Ti₃PtC₂ (P6₃/mmc), V_Ti⁰ (3-fold site), supercell of 48 atoms
functional: r2SCAN+SOC
N(E) within ~0.4 eV of E_F: 0.484 states/eV per atom

Zr2Sn2S7Se (Pm), sheet, 1 layer
functional: rVV10
energy of cleavage: 0.36 J m⁻²

BaMg2Ag2Ga2 (R-3m), (10-11) surface, 11.6 Å film
functional: r2SCAN+SOC
work function φ: 3.44 eV

TlAuSe (C2/m), As_Se, 1/12 substitution
functional: r2SCAN+rVV10+SOC
remark: doubtful: the average over energy may be far from the value at the Fermi level itself, and can even change the other way
N(E) within ~0.4 eV of E_F: 0.158 states/eV per atom

Ba₆Mg₆As₅PH₆ (P31m)
functional: mBEEF
formation energy per atom: -0.94 eV/atom

Zr₃TiNb₂Sn₂Pb (Amm2)
functional: HSE06 hybrid DFT
average volume per atom: 21.2 Å³/atom

Y₃InS (Cmcm), Se_S, 1/6 substitution
functional: r2SCAN+SOC
N(E) within ~0.4 eV of E_F: 0.708 states/eV per atom

Nb3B2 (P4/mbm), Ti substituting for Nb (6-fold site), 1 in 18
functional: r2SCAN+SOC
N(E) within ~0.4 eV of E_F: 0.328 states/eV per atom